Computed values

Compound  System  Functional  Remark  Molecular desorption activation energy from the local Arrhenius slope at 250 °C [eV]  log10 of the molecular desorption rate constant in s⁻¹ at 150 °C  log10 of the molecular desorption rate constant in s⁻¹ at 250 °C  log10 of the molecular desorption rate constant in s⁻¹ at 350 °C  log10 of the molecular desorption rate constant in s⁻¹ at 450 °C
bare Ru(0001) surface  butylphosphonic acid adsorbed, 1.01 nm² cell  transition-state theory on rev-vdW-DF2//r²SCAN+rVV10  this method missed its lab check on desorption  1.44  1.8  5.1  7.3  8.9